Calculated properties

## trigonal Al3AsSb2 (P-3m1)
PET-MAD-S 1.6 (machine-learned potential) results
E_form: -0.05 eV/atom